Calculated properties

| compound | symmetry | case | theory | remark | log10 diffusivity (m²/s, T = 100 °C) | log10 diffusivity (m²/s, T = 400 °C) | log10 diffusivity (m²/s, T = 800 °C) | diffusion activation energy Q (from the slope of the Arrhenius plot at 400 °C) [eV] | log10 of the diffusion pre-exponential factor D0 (m²/s) at 400 °C |
|---|---|---|---|---|---|---|---|---|---|
| tantalum nitride TaN | #189 | F_i migration, mechanism: F kicks out N en route, along the slowest direction, essentially isotropic | r²SCAN + harmonic transition-state theory | not checked against measurements; a lower path may have been missed | -67.0 | -39.7 | -27.0 | 4.53 | -5.8 |
| titanium aluminum nitride TiAlN2 | #141 | Ar_i migration, Ar on the N site with that atom kicked out in the ground state, along the fastest diffusion direction, in the (001) plane | PBEsol + harmonic transition-state theory on rescaled r²SCAN geometries and vibrations | not checked against measurements; the small cell strains the interstitial, raising its energy; the small cell strains the saddle, raising its energy; most of the impurity would be trapped at vacancies, so a measured diffusivity would be lower | -43.0 | -26.8 | -19.3 | 2.70 | -6.6 |
| intermetallic ScAl | #221 | B_i migration | r²SCAN + harmonic transition-state theory | not checked against measurements; the whole cell distorts at a saddle, so it may depend much on the cell's size | -16.1 | -11.8 | -9.8 | 0.72 | -6.4 |
| hafnium boride HfB2 | #191 | H_i migration, [001] direction, where diffusion is slowest, tunnelling not included | r²SCAN+rVV10 + harmonic transition-state theory on rescaled r²SCAN geometries and vibrations | not checked against measurements | -24.1 | -15.9 | -12.1 | 1.36 | -5.7 |